DFT results

OFR2 run on WMnFeZn (space group F-43m), on the lattice of WMnFeAl finished: DOS near EF (about ±0.2 eV) = 0.849 states/eV per atom, ⟨vF⟩ = 1.802 10⁵ m/s, spin polarisation near the Fermi level = -81.18 %, largest atomic spin magnetic moment = 0.790 Bohr magnetons
SCAN run on CuSi (space group P63/mmc) (remark: doubtful) finished: DOS near EF (about ±0.2 eV) = 0.354 states/eV per atom
rSCAN run on L12 TiPd3 (space group Pm-3m), -3.6% uniaxial strain along [111], other dimensions held finished: DOS near EF (about ±0.2 eV) = 0.478 states/eV per atom, ⟨vF⟩ = 2.409 10⁵ m/s, energy relative to the unstrained structure = 24.30 meV/atom, σ (uniaxial, tension positive) = -14.94 GPa
MVS run on LiCo2SbSe4 (space group I-42m), -1.5% biaxial strain parallel to (001) finished: DOS near EF (about ±0.2 eV) = 0.876 states/eV per atom
OFR2 run on KAgCl3 (space group R-3c) finished: DOS near EF (about ±0.2 eV) = 0.275 states/eV per atom
HSE06 hybrid DFT run on NiAu2CuIn2 (space group P3m1) finished: DOS near EF (about ±0.2 eV) = 0.236 states/eV per atom
r²SCAN+SOC run on SrPd2AsP3 (space group Imm2), -1.6% biaxial strain parallel to (010) finished: DOS near EF (about ±0.2 eV) = 0.149 states/eV per atom, energy relative to the unstrained structure = 6.510 meV/atom, average in-plane normal stress (+ tensile, − compressive) = -3.355 GPa
HSEsol run on Ca2Ir4InGe3 (space group P-4m2) finished: DOS near EF (about ±0.2 eV) = 0.330 states/eV per atom